Simulation summary

When the (101) surface plane of YTiGe (yttrium titanium germanide) (I4/mmm, tetragonal) (terminated by half a plane of Ti, with Y beneath) is calculated with r²SCAN, the surface formation energy is 1.78 J/m².

We ran r2SCAN+rVV10 with HSE06 band edges on N on the Se site (NSe) in BaB2Se4 (Cc, monoclinic) (site 4a at 0.31 0.05 0.79, in the growth that favours it most) (remark: further charges may be stable) and found that its formation energy with the Fermi level at midgap is 2.11 eV.

We ran r²SCAN on the (100) surface plane of BaAl4O7 (barium aluminum oxide) (Pmn21, orthorhombic) (terminated by half a plane of BaO, with Al beneath) and found that its surface formation energy is 1.50 J/m².

We ran HSE06 on the (10-11) calcite CaCO3 surface (R-3c, rhombohedral) (terminated by half a plane of CaO2, with CO beneath, from the bulk band edges) and found that its ionization potential (IP) is 7.26 eV.

We ran r²SCAN on the (100) surface plane of CuTa2O6 (copper tantalum oxide) (P42/mnm, tetragonal) (terminated by 2 O, with O beneath and, on the other side, terminated by 3 O, with CuTa2 beneath) and found that its average surface energy is 1.04 J/m² and its mean direction-averaged surface stress (tensile positive) is 0.3 N/m.

When the (001) surface of Ca2Pt4P3 (I-4m2) (ending in half a plane of Ca over P) is calculated with r²SCAN, the workfunction is 2.68 eV.

When the (100) Sc4SbTe3 surface (I4/mmm, tetragonal) (Sc4SbTe3-terminated, with Sc4SbTe3 beneath) is calculated with r2SCAN+rVV10, the mean tensile surface stress (τ_11 + τ_22)/2 is 1.4 N/m.

When the (11-1) Ba3S4I2 surface (C2/c, monoclinic) (I-terminated, with S beneath, from the bulk band edges) is calculated with HSE06, the ionization potential (IP) is 5.30 eV.

When the (10-11) surface plane of In6Bi intermetallic (R-3, rhombohedral) (In-terminated, with In and In beneath) is calculated with r²SCAN, the surface relaxation Δz of the outer In atoms (relative to the slab center, outward positive) is -0.23 angstrom.

When the (110) CsCl-type PdAl surface (PdAl-terminated, with PdAl beneath) is calculated with r²SCAN, the surface relaxation Δz of the outer Pd atoms (relative to the slab center, outward positive) is -0.09 angstrom and the surface relaxation Δz of the outer Al atoms (relative to the slab center, outward positive) is 0.02 angstrom.

We ran r2SCAN with HSE06 band edges on Al on the Si site (AlSi) in MgBeSi2P4 (I-4, tetragonal) (site 2d at 0 0.5 0.75, in the growth that favours it most) and found that its defect formation energy of the 0 charge state for E_F at the valence band edge is 1.33 eV and its defect formation energy of the -1 charge state for E_F at the valence band edge is 1.54 eV.

When Ba on K's site in KTbS2 (R-3m) is calculated with HSE06 (remark: 4f levels left out), the donor level (1+/0) above E_v is 3.13 eV and the donor ionization energy (1+/0) is 0.06 eV.

When N on the C site (NC) in Al4CO4 (Cmc21, orthorhombic) is calculated with r2SCAN with HSE06 band edges (remark: further charges may be stable), the unpaired-electron count n_unp at a net charge of +1 is 0.00 and the unpaired-electron count n_unp at a net charge of 0 is 1.

We ran r2SCAN with HSE06 band edges on Mg on the Li site (MgLi) in cation-ordered rock-salt Li3NbO4 (in the growth that favours it most) (remark: further charges may be stable) and found that its defect formation energy of the +1 charge state for E_F at the valence band edge is -3.76 eV and its defect formation energy of the 0 charge state for E_F at the valence band edge is 0.56 eV.

When ZrMo2O8 (zirconium molybdenum oxide) (Pmn21, orthorhombic) is calculated with r²SCAN, the nearest-neighbour bond length d(Mo–O) is 1.69 angstrom and the nearest-neighbour bond length d(Zr–O) is 2.05 angstrom.

When the (110) surface of spinel MgGa2O4 (Fd-3m) (ending in half a plane of Ga over O, from the bulk band edges) is calculated with HSE06, the E_vac − E_CBM is 2.60 eV.